1. Zn₆Cu₁₂Ge₅TeSe₂₄ (C2, no. 5): HSE06 theoretical VBM–CBM gap 0.79 eV
2. Be₇MgSi₈N₁₆ (P1, no. 1): HSE06 theoretical VBM–CBM gap 6.49 eV